First-principles data

Within r2SCAN + SOC, CsBe2(BO3)F2 (cesium beryllium borate fluoride) (R32, No. 155) is found to have a VB spin splitting of 9 meV, a k-linear spin-splitting coefficient of the valence band of 0.06 eV Å and a SOC-induced conduction-band spin splitting of 0.00 meV. Within HSE, TlUF6 (Fm-3m, No. 225) is found to have a computed energy band gap of 4.35 eV.